First-principles data

Fe<sub>3</sub>CoAs<sub>4</sub> in Pm, no. 6 by DFT (r2SCAN) => formation energy -0.11 eV/atom
MgVP2O7 in C2 by r²SCAN+U => largest spin moment within a sphere 2.27 μB
PuS2Br2 in C2/m by r²SCAN+rVV10 shifted to the HSE06 gap => refractive index at long wavelengths 2.37, electronic permittivity 5.62, refractive index at 589 nm 2.18, birefringence at long wavelengths 0.292, birefringence at 589 nm 1.095, onset of direct absorption at 1 per μm 1.57 eV
CaMg<sub>2</sub>Rh in Cmcm, no. 63 by DFT (r2SCAN) => nearest neighbours (Mg–Rh) 2.71 Å, nearest neighbours (Ca–Rh) 3.02 Å